DFT results

r2SCAN+rVV10 predicts that C₁₃H₁₀N₄O₄ (space group P1̄) has a m_h* (19° from a) of 2.5 mₑ, a m_h* at 14° from [111̄] of 9.6 mₑ and a m_h* at 20° from [11̄1̄] of 27 mₑ.
r2SCAN+rVV10 gives BeBiCsTe₃ (space group P2₁/m) a per-atom electron population of the occupied Cs(5p) states of 6.0, a band center ε_5p − E_VBM of occupied Cs states of -8.59 eV, a per-atom electron population of the occupied Bi(6s) states of 2.0, a band center ε_6s − E_VBM of occupied Bi states of -10.25 eV, a per-atom electron population of the occupied Bi(6p) states of 2.5 and a per-atom electron population of the occupied Te(5s) states of 1.7.
DFT-r2SCAN predicts that Ir₃NiCo₄ (space group C2/m) has a shortest Co–Ir bond length of 2.52 Å and a shortest Co–Ni bond length of 2.56 Å.
DFT-r2SCAN gives Co₃YH₂ (space group R3̄m) a volume scaling exponent of the magnetic moment of 0.79 and a modulus of hydrostatic compression of 126 GPa.
DFT-r2SCAN predicts that SnIrTcTi (space group F4̄3m) has a volume of 15.7 Å3/atom.
r2SCAN+U gives UGaKBr₆ (space group P3̄1c) a hull distance of 102 meV/atom and a mass per unit volume of 3.93 g/cm³.
DFT-r2SCAN predicts that PdRuYGe₂ (space group I4̄m2) has a width of the hyperbolic region of 0.00 eV and an absorptive part ε_2 of the interband dielectric function averaged from 800 to 2500 nm of 30.
DFT-r2SCAN gives PtPd₄Y₅ (space group P4/mmm) a N(E_F) of 0.54 per eV per atom.